{"formula": "HfZrN₂ (hafnium zirconium nitride)", "sg": "P-6m2", "xc": "optB88-vdW", "mean density of states in a window of roughly ±0.4 eV centred on EF [states/eV per atom]": 0.251}
{"formula": "tungsten mononitride", "sg": "P6₃/mmc", "xc": "LDA (VWN)", "mean density of states in a window of roughly ±0.4 eV centred on EF [states/eV per atom]": 0.335}
{"formula": "BaSrTaSnO₆", "sg": "P4/mmm", "case": "(2,2) superlattice", "xc": "DFT-PBEsol", "mean density of states in a window of roughly ±0.4 eV centred on EF [states/eV per atom]": 0.217}
{"formula": "Zr-Ti-Ta-W compound ZrTiTa₂W₂", "sg": "Pmna", "case": "(2,2) superlattice", "xc": "DFT-r2SCAN", "remark": "doubtful", "mean density of states in a window of roughly ±0.4 eV centred on EF [states/eV per atom]": 0.719}